Computed values

Cu2HgSnTe3Se in Cm was studied in HISS, where its theoretical band gap by HISS equals 0.54 eV and its theoretical excess of the least direct gap over the band gap by HISS equals 0.06 eV.